Calculated properties

[r2SCAN molecular dynamics] Si(111), with one H on each top Si atom, after 7.8 exchanges per nm² of H for Cl, one impact of a neutral 25 eV Ar atom, incident along the normal, on a line that passes 1.72 Å from Cl 2.1 Å above the top and 1.72 Å from Si at the top, slab at 0 K, depths below the host's highest atom, negative above it (remark: one trajectory, not a mean): substrate kinetic energy E_k at 32.9 fs = 3.88 eV, substrate kinetic energy E_k at 40.5 fs = 6.04 eV, substrate kinetic energy E_k at 79.9 fs = 4.11 eV, substrate kinetic energy E_k at 196.3 fs = 6.81 eV, substrate kinetic energy E_k at 361.3 fs = 6.36 eV, substrate kinetic energy E_k at 529.3 fs = 4.93 eV
[B2GP-PLYP-D3(BJ)//ωB97X-D3(BJ)] the gas-phase dissociative ionization e⁻ + Hf(NHMe)(NMe2)3 → Hf(NHMe)(NMe2)2 + NMe2⁺ (rearranged) + 2 e⁻ (remark: not checked against measurements): 0 K thermochemical limit for the reaction = 9.89 eV
[DD-PBE0] interstitial O in a non-crystalline In-Ga-Zn mixed oxide (In:Ga:Zn = 1:1:2 by moles of metal), at a site where it rests at charge 0 as a peroxide ion, with O bonded to Ga at 1.93 Å, Zn at 2.04 Å, and O bonded to Ga at 1.89 Å, Zn at 1.97 Å (remark: a learned potential made the glass; not checked against measurements, and a related check on crystals missed; a single hole may be bound too weakly; one site in one model; includes a lasting rearrangement of the glass): (0/−) CTL below the CBM = 1.50 eV, (0/−) CTL above the VBM = 1.91 eV
[optB86b-vdW on r2SCAN geometries] TiSi (Pnma), Zn migration by the interstitial mechanism, axes b < c < a (remark: not checked against measurements): diffusion barrier along [010] = 1.98 eV, 3D migration barrier = 2.39 eV, solution energy at the highest saddle point, relative to bulk Zn = 5.64 eV
[rev-vdW-DF2] atomic F adsorbed as a layer on the Si-terminated (111) face of NiSi2, 9.8 F atoms/nm² (remark: this method missed its lab check on pure metals; metastable, as a structure with another adatom moved lies lower): per-F average adsorption energy relative to gaseous HF minus one-half gaseous H2, negative if exothermic = -1.19 eV
[r2SCAN+rVV10] amorphous SiO2 with 4.1 OH/nm², band of the symmetric C-H stretch of CH2 bonded to C and N (2 modes per cell) at the reacting site after the step O-H* + SiMe3(NEt2) → O-SiMe2(NEt2)* + CH4, 1.5 nm² cell (remark: such values missed their lab check in r2SCAN+rVV10; one small patch, and a learned potential made the glass; the product may have lower forms): harmonic band position averaged over modes with intensities as weights = 3000 cm⁻¹, ν_anh (Morse estimate) = 2870 cm⁻¹, harmonic wavenumber after deuteration (H → D) = 2184 cm⁻¹
[r2SCAN] amorphous Ga2O3, O atom (bonded to 3 Ga; 3.57 Å from the defect) at an O vacancy with one H 2.5 Å away (charge -1; as H on metal; the missing O was bonded to 3 Ga; the metals nearest to the vacant site are Ga at 1.1 Å, Ga at 1.6 Å, Ga at 2.5 Å, Ga at 3.1 Å and Ga at 3.4 Å) (remark: not checked against measurements; a learned potential made the glass; metals trap two of the electrons; without the cell's charged background, about 0.2 eV higher per unit of positive charge; with the core hole its sign may differ): initial-state ΔBE(O 1s) vs. the O mean in the defect-free film = 0.10 eV, initial-state ΔBE(O 1s) vs. the same atom without the defect = 0.10 eV
[HSE06] extra H atom at an interstitial site near the amorphous Al2O3/amorphous Si3N4 interface, 0.5 Å into the amorphous Al2O3 from interface 2, bonded to 1 O at charge +1, bonded to 2 Al at charge -1 (remark: one site in one model; shallow levels aren't counted; its depth differs with its charge): stable charge state at the a-Si3N4 VBM = 1 e, stable charge state at the CBM of amorphous Si3N4 = -1 e